DFT results

| Crystal | Case | Theory | Result |
|---|---|---|---|
| the second intermediate in the aqueous cleavage of the Si-O bond of Si(OH)3-OSi(OH)2F (a cluster model of SiO2) by H3PO4 | 3 further explicit waters, etchant at 1 mol/L, associative path; at this point: adduct | ωB97M-V/SMD//B3LYP-D4 | Wiberg bond order between the central Si and the leaving O 0.64; IAO atomic charge at the Si centre 1.89 e; IAO charge q(O) of the leaving atom -1.02 e |
| the first transition state in the aqueous cleavage of the Si-O bond of Si(NH2)3-OSiH3 (a cluster model of silicon oxynitride) by HO2⁻ (keeping its O-O bond) | 3 further explicit waters, etchant at 1 mol/L, associative path; at this point: Si-O forms and H transfer | ωB97M-V/SMD//B3LYP-D4 | Wiberg bond order between the central Si and the leaving O 0.64; IAO atomic charge at the Si centre 1.75 e; IAO charge q(O) of the leaving atom -1.02 e; Wiberg bond order (WBO) of the forming silicon–oxygen bond 0.20 |
| the second transition state in the aqueous cleavage of the Si-O bond of Si(OSiH3)(OH)2-OSiH3 (a cluster model of SiO2) by water | 2 further explicit waters, in pure water, associative path; at this point: H transfer | ωB97M-V/SMD//B3LYP-D4 | Wiberg bond order between the central Si and the leaving O 0.56; IAO atomic charge at the Si centre 1.88 e; IAO charge q(O) of the leaving atom -1.05 e |
| second TS of hydrolytic Si–O bond scission by H2O in aqueous SiF3-OSi(OH)3 (a molecular model of SiO2) | no further explicit waters, etchant at 1 mol/L, associative path; at this point: H transfer | ωB97M-V/SMD//B3LYP-D4 | Wiberg bond order between the central Si and the leaving O 0.44; IAO atomic charge at the Si centre 2.08 e; IAO charge q(O) of the leaving atom -0.96 e |
| the third transition state in the aqueous cleavage of the Si-O bond of SiF3-OAl(OH)2(H2O) (a cluster model of a silicate of Al) by acid hydrolysis with H3O⁺ | 3 further explicit waters, etchant at 1 mol/L, associative path; at this point: Si-O breaks and H transfer | ωB97M-V/SMD//B3LYP-D4 | Wiberg bond order between the central Si and the leaving O 0.07; IAO atomic charge at the Si centre 2.08 e; IAO charge q(O) of the leaving atom -0.98 e |
| second intermediate in the aqueous cleavage of the Si-O bond of Si(OSiH3)2(CH3)-OSiH3 (a cluster model of a low-k organosilicate) by HF with H3O⁺ | 3 further explicit waters, etchant at 1 mol/L, its parts already together, associative path; at this point: adduct | ωB97M-V/SMD//B3LYP-D4 | Wiberg bond order between the central Si and the leaving O 0.31; IAO atomic charge at the Si centre 1.80 e; IAO charge q(O) of the leaving atom -0.84 e; Wiberg bond order of the new Si–F bond 0.48 |
| first transition state in the aqueous cleavage of the Si-O bond of Si(OH)3-OGe(OH)3 (a cluster model of SiGe's oxide) by water (helped by NH3) | 3 further explicit waters, etchant at 1 mol/L, associative path; at this point: Si-O forms and H transfer | ωB97M-V/SMD//B3LYP-D4 | Wiberg bond order between the central Si and the leaving O 0.71; IAO atomic charge at the Si centre 1.88 e; IAO charge q(O) of the leaving atom -0.98 e; Wiberg bond order (WBO) of the forming silicon–oxygen bond 0.28 |
| the second transition state in the aqueous cleavage of the Si-O bond of Si(CH=CH2)(CH3)2-OSiH3 (a cluster model of a silylated oxide or low-k film) by OH⁻ | 3 further explicit waters, etchant at 1 mol/L, associative path; at this point: Si-O breaks | ωB97M-V/SMD//B3LYP-D4 | Wiberg bond order between the central Si and the leaving O 0.22; IAO atomic charge at the Si centre 1.51 e; IAO charge q(O) of the leaving atom -1.06 e |
| first intermediate of Si-N bond cleavage by H3PO4 in the silicon nitride cluster model Si(NH2)F2-N(SiH3)2 in water | 3 further explicit waters, etchant at 1 mol/L, associative path; at this point: adduct | ωB97M-V/SMD//B3LYP-D4 | Wiberg bond order of the new Si–O bond 0.42 |
| transition state 2 along the aqueous HF2⁻ pathway cleaving Si-O in Si(CH3)(OH)2-OSiH3, a cluster representing a low-k organosilicate | 2 further explicit waters, etchant at 1 mol/L, associative path; at this point: Si-O breaks and H transfer | ωB97M-V/SMD//B3LYP-D4 | Wiberg bond order between the central Si and the leaving O 0.35; IAO atomic charge at the Si centre 1.82 e; IAO charge q(O) of the leaving atom -0.92 e |
| transition state 2 for aqueous-phase rupture of the Si–O bond by H₂O with H3PO4 assistance in a SiH2(GeH3)-OH cluster representing SiGe | 3 further explicit waters, etchant at 1 mol/L, associative path; at this point: Si-O breaks and H transfer | ωB97M-V/SMD//B3LYP-D4 | Wiberg bond order between the central Si and the leaving O 0.18; IAO atomic charge at the Si centre 0.83 e; IAO charge q(O) of the leaving atom -0.75 e |
| the second intermediate in the aqueous cleavage of the Si-O bond of SiF3-OSn(OH)3 (a cluster model of a silicate of Sn) by HF | 3 further explicit waters, etchant at 1 mol/L, associative path; at this point: adduct | ωB97M-V/SMD//B3LYP-D4 | Wiberg bond order between the central Si and the leaving O 0.61; IAO atomic charge at the Si centre 2.07 e; IAO charge q(O) of the leaving atom -0.84 e |
| first intermediate in the aqueous cleavage of the Si-O bond of Si(OSi(OH)3)F2-OSi(OH)3 (a cluster model of SiO2) by HF2⁻ | 3 further explicit waters, etchant at 1 mol/L, associative path; at this point: adduct | ωB97M-V/SMD//B3LYP-D4 | Wiberg bond order between the central Si and the leaving O 0.66; IAO atomic charge at the Si centre 2.01 e; IAO charge q(O) of the leaving atom -1.02 e |
| intermediate 1 in the scission of the Si-O bond of SiO2 (cluster model Si(OSiH3)3-OSiH3) by the H2F3⁻ anion in an aqueous medium | 3 further explicit waters, etchant at 1 mol/L, associative path; at this point: adduct | ωB97M-V/SMD//B3LYP-D4 | Wiberg bond order between the central Si and the leaving O 0.54; IAO atomic charge at the Si centre 1.88 e; IAO charge q(O) of the leaving atom -1.00 e; Wiberg bond order of the new Si–F bond 0.44 |
| second intermediate in Si–O bond cleavage of Si(OH)2F-OSi(OH)3 (SiO2 cluster model) by HF in water | 2 further explicit waters, etchant at 1 mol/L, associative path; at this point: adduct | ωB97M-V/SMD//B3LYP-D4 | Wiberg bond order between the central Si and the leaving O 0.38; IAO atomic charge at the Si centre 1.99 e; IAO charge q(O) of the leaving atom -0.86 e |
| fourth intermediate in the aqueous cleavage of the Si-O bond of SiF3-OTi(OH)3 (a cluster model of a silicate of Ti) by HF | 3 further explicit waters, etchant at 1 mol/L, associative path; at this point: adduct | ωB97M-V/SMD//B3LYP-D4 | Wiberg bond order between the central Si and the leaving O 0.42; IAO atomic charge at the Si centre 1.97 e; IAO charge q(O) of the leaving atom -0.79 e |
| the second transition state in the aqueous cleavage of the Si-O bond of SiF3-OAl(OH)2(H2O) (a cluster model of a silicate of Al) by H3PO4 | 3 further explicit waters, etchant at 1 mol/L, associative path; at this point: 2 H transfers | ωB97M-V/SMD//B3LYP-D4 | Wiberg bond order between the central Si and the leaving O 0.67; IAO atomic charge at the Si centre 2.01 e; IAO charge q(O) of the leaving atom -0.94 e |
| intermediate in the aqueous cleavage of the Si-O bond of Si(OH)2F-OH by HO2⁻ (keeping its O-O bond) | 3 further explicit waters, etchant at 1 mol/L, associative path; at this point: adduct | ωB97M-V/SMD//B3LYP-D4 | Wiberg bond order between the central Si and the leaving O 0.69; IAO atomic charge at the Si centre 1.90 e; IAO charge q(O) of the leaving atom -0.94 e |
| first transition state for Si-O bond cleavage by F⁻ in the SiO2 cluster model Si(OSiH3)(OH)2-OSiH3 in water | no further explicit waters, etchant at 1 mol/L, associative path; at this point: Si-F forms | ωB97M-V/SMD//B3LYP-D4 | Wiberg bond order between the central Si and the leaving O 0.70; IAO atomic charge at the Si centre 1.92 e; IAO charge q(O) of the leaving atom -1.02 e; Wiberg bond order (WBO) of the forming silicon–fluorine bond 0.15 |